According to MACE-MPA-0 (machine-learned potential), ordered SrHf0.5Ti0.5O3 in I4/m (-3% equibiaxial strain in (001)) has an energy difference ΔE with respect to the unstrained lattice of 22.53 meV atom⁻¹ and a mean in-plane normal stress in the tension-positive convention of -9.532 GPa. At the revPBE+D3(BJ) level, Ag2ClBr in R-3m (-3% biaxial strain in the (0001) plane) shows an energy difference ΔE with respect to the unstrained lattice of 3.021 meV atom⁻¹ and a mean in-plane normal stress in the tension-positive convention of -0.744 GPa. According to DFT (PBE), B2NP in R3m (-2% equibiaxial strain in (0001)) has an energy difference ΔE with respect to the unstrained lattice of 11.98 meV atom⁻¹ and a mean in-plane normal stress in the tension-positive convention of -10.85 GPa. According to DFT (PBE), SiC in P3m1 (-0.75% biaxial strain in the (0001) plane) has an energy difference ΔE with respect to the unstrained lattice of 2.216 meV atom⁻¹ and a mean in-plane normal stress in the tension-positive convention of -4.490 GPa. According to PET-MAD-S 1.6+D3(BJ) (machine-learned potential), W4SSe7 in P3m1 (+3.6% uniaxial strain along [1-100]) has an energy difference ΔE with respect to the unstrained lattice of 14.81 meV atom⁻¹ and a σ_uniaxial (tensile > 0) of 6.265 GPa. At the r2SCAN meta-GGA level, ZnSnO3 in R3c (+3% biaxial strain in the (0001) plane) shows an energy difference ΔE with respect to the unstrained lattice of 22.55 meV atom⁻¹ and a mean in-plane normal stress in the tension-positive convention of 10.47 GPa. According to DFT (PBE), tetragonal PbTiO3 (+1% biaxial (001) strain at constant perpendicular cell length) has an energy difference ΔE with respect to the unstrained lattice of 1.815 meV atom⁻¹ and a mean in-plane normal stress in the tension-positive convention of 2.408 GPa. According to SevenNet-0 (machine-learned potential), Ge3Si3N8 in C2 (-1.6% biaxial strain in the (001) plane) has an energy difference ΔE with respect to the unstrained lattice of 7.920 meV atom⁻¹ and a mean in-plane normal stress in the tension-positive convention of -7.619 GPa.